DFT results

Crystal & Symmetry & Method & Magnetic moment [Bohr magnetons per atom] \\
\hline
CsSrNi4As4 & P4/mmm, tetragonal & DFT-PBE & 0.0 \\